Simulation summary

wurtzite CdSe, -1.5% equibiaxial strain in (0001), other strain components zero | r²SCAN0 | calculated minimum vertical band gap 2.665 eV [expt.: unstrained CdSe (wurtzite, P63mc): band gap = 1.73 eV (at Γ)]
LiC2O2 (C2/m) | DD-PBE0 | calculated minimum vertical band gap 5.986 eV
Ba₂AgAs (Fm3̄m) | r²SCAN+D3(BJ) | calculated minimum vertical band gap 0.702 eV
Sr₂TaNbF₁₄ (Pm) | LDA | calculated minimum vertical band gap 4.862 eV
CsCl-type MgO | GW (G0W0@r²SCAN) | calculated minimum vertical band gap 6.116 eV [expt.: MgO (NaCl type, Fm-3m): band gap = 8.0 eV]
Lu₂Te₃ (P2₁/m) | B3PW91 | calculated minimum vertical band gap 1.855 eV
NaLi₂V₃O₆ (Cm) | LDA+U | calculated minimum vertical band gap 0.819 eV
Sc₄YAl₃N₈ (R3m) | DD-r²SCANH | calculated minimum vertical band gap 2.498 eV
Pb₃HgTe₄ (R3m) | r2SCAN | calculated minimum vertical band gap 0.856 eV
Mg₄SSe₂Te (P4̄m2), -0.8% uniaxial deformation along [110] | r2SCAN | calculated minimum vertical band gap 2.737 eV
In₂Ga₂AsSb₃ (Cm), at a pressure of 3 GPa | DD-RSH-CAM | calculated minimum vertical band gap 0.701 eV
Mg4As2O (I4/mmm) | WC | calculated minimum vertical band gap 1.518 eV
Ba₂NF (R3̄m), at a pressure of 8 GPa | HSE06 | calculated minimum vertical band gap 1.603 eV
Li₂GeSSe₂ (Cmc2₁) | evGW0@r²SCAN | calculated minimum vertical band gap 3.967 eV
Sb₆S₃Se₂Te₄ (Cm), at a pressure of 1.5 GPa | HSE06+D3(BJ) | calculated minimum vertical band gap 0.430 eV
HgCd₄STe₄ (R3m), +1.6% (0001) biaxial strain | HSE06 | calculated minimum vertical band gap 0.754 eV | energy difference ΔE with respect to the unstrained lattice 3.968 meV/atom | average in-plane normal stress (+ tensile, − compressive) 1.177 GPa
CsPbCl₃ (I4/mcm), same cell size and shape as CsPbBr₃ | GLLB-SC | calculated minimum vertical band gap 4.402 eV
Ag₂ThBr₆ (P3̄1m) | HSE06+D3(BJ) | calculated minimum vertical band gap 4.390 eV | polycrystalline shear modulus in the Voigt-Reuss-Hill approximation 7.79 GPa | modulus of elasticity (Hill average) 20.60 GPa | elastic modulus C11 33.18 GPa | elastic modulus C12 15.14 GPa | elastic modulus C13 12.06 GPa
Y₂SSe₂ (Immm), +3% equibiaxial strain in (100), other strain components zero | DD-r²SCANH | calculated minimum vertical band gap 2.847 eV
SnGeSTe (R3m), +2.4% equibiaxial strain in (0001), other strain components zero | mTASK | calculated minimum vertical band gap 0.672 eV
Sr2OI2 (Ibam), +2% biaxial strain in the (100) plane | vdW-DF-cx | calculated minimum vertical band gap 3.339 eV
As₂Se₃ (P3̄m1), at a pressure of 2 GPa | HSE06+D3 | calculated minimum vertical band gap 0.794 eV [expt.: As2Se3 (phase not stated) at ambient pressure: smallest direct gap = 2.0 eV (single crystal, 300 K, optical absorption)]
RbTaF₆ (Fm3̄m), +1% uniaxial deformation along [001] | HISS | calculated minimum vertical band gap 9.883 eV
TeS2 (C2), +3.6% biaxial strain in the (100) plane | GW (G0W0@r²SCAN) | calculated minimum vertical band gap 1.767 eV